Simulation summary

monoclinic Au2Ag2Ga in C2/c; DFT (PBEsol); atomic volume 16.6 Å³ per atom
MgCd3S3Se in Fmmm; HSE06 hybrid DFT; atomic volume 20.4 Å³ per atom
hexagonal HfRhGa in P-62m; r²SCAN+SOC; ΔHf -0.88 eV/atom
monoclinic C6H3Cl3 in C2/c; rVV10; hole eff. mass (directional harmonic avg.) 1.825 mₑ
RuIrCo in P3m1; PET-OMat-S (machine-learned potential); ΔHf 0.03 eV/atom
monoclinic ZrTiFe7 in Cm; MACE-MPA-0 (machine-learned potential); ΔHf -0.15 eV/atom
triclinic Pd2Si5GeP4 in P1, -4.5% uniaxial deformation along [010]; PBEsol0; theoretical band gap Eg 1.14 eV
rhombohedral SnBiAs2 in R3m; rVV10; softest optical mode frequency at q = 0 (negative if unstable) 24.86 cm^-1
trigonal AlBN2 in P3m1; LAK; hole eff. mass (directional harmonic avg.) 0.770 mₑ
Ag5FCl4 in I4/mmm; WC; softest optical mode frequency at q = 0 (negative if unstable) -37.97 cm^-1
monoclinic Y3Pd2Hg4 in C2/m; r2SCAN meta-GGA; near-Fermi-level density of states (DOS, window half-width ≈ 0.2 eV) 0.485 states/eV per atom
Ca4NiPd3Zn2 in C2; r2SCAN meta-GGA; volumetric mass density 5.379 g/cm³; mean NN distance 2.700 Å; lattice parameter a 9.669 Å; b lattice parameter 5.638 Å; c-axis lattice parameter 8.411 Å; angle β between the conventional lattice vectors a and c 115.7 degrees
Sc2GaSb in Cmcm; r2SCAN meta-GGA; lattice parameter a 4.155 Å; b lattice parameter 21.86 Å; c-axis lattice parameter 4.024 Å; volumetric mass density 5.115 g/cm³; mean NN distance 2.797 Å; maximum distance from Sc to its first-shell neighbors 3.247 Å
orthorhombic In5AlP3Sb3 in Amm2; r2SCAN meta-GGA; ΔHf 0.01 eV/atom
Zn2Cd4Se3Te3 in Cm; HSE06 hybrid DFT; ⟨d⟩ from the Zn site to its 4 NNs 2.606 Å
Rb2SeI6 in Fm-3m; DFT (PBEsol); CBM effective mass 0.19 mₑ